DFT results

formula & space group & case & theory & remark & result \\
\hline
4H-SiC & - & Ga substituting for C, on the 2b site with 4 Si neighbours at a mean 1.88 Å & DFT-r2SCAN & the spin is unsure & unpaired electrons (charge +3) 2; unpaired electrons (charge 0) 1; unpaired electrons (charge -1) 0.0; local moment on the Ga atom (charge +3, in its PAW sphere) 0.45 μB; local moment on the Ga atom (charge 0, in its PAW sphere) 0.23 μB \\
ordered In$_{0.125}$Al$_{0.875}$N & No. 8 & Ru substituting for Al, an ordered alloy, on the 4b site with 4 N neighbours at a mean 1.90 Å & DFT-r2SCAN & the spin is unsure & unpaired electrons (charge +3) 2; unpaired electrons (charge +2) 1; unpaired electrons (charge +1) 0.0; unpaired electrons (charge 0) 1; unpaired electrons (charge -2) 3; local moment on the Ru atom (charge +3, in its PAW sphere) 1.08 μB \\
tetragonal ZrO$_{2}$ & - & vanadium substituting for Zr & DFT-r2SCAN & - & unpaired electrons (charge +1) 0.0; unpaired electrons (charge 0) 1; unpaired electrons (charge -1) 2; unpaired electrons (charge -2) 3; local moment on the V atom (charge 0, in its PAW sphere) 0.96 μB; local moment on the V atom (charge -1, in its PAW sphere) 1.84 μB \\
o-HfO$_{2}$ & No. 29 & Cd substituting for Hf & DFT-r2SCAN & - & unpaired electrons (charge 0) 0.0; unpaired electrons (charge -1) 1; unpaired electrons (charge -2) 0.0 \\